First-principles data

## NiCl2* → NiCl* + Cl* on δ-Ni2Si(100) (b < a < c), Ni-terminated, 9.6 O nm⁻² precoverage, 1.05 nm² cell
rev-vdW-DF2 results
remark: the layer has a lower arrangement that the search missed; the barrier may be too high, as the path starts above the reactants' lowest state; the surface itself rearranges; the layer rearranges into a higher form than its reference, and a lower one may exist; may include a further rebuilding of the surface; the saddle is mainly another motion than the bond's breaking
TS Ni···Cl distance (bond cleavage): 2.35 Å
ν_imag of the transition state (magnitude, slab frozen): 9 1/cm
q_ads(TS), net Bader charge: -0.36 e
ΔE_ZPE‡ for the forward reaction: 0.00 eV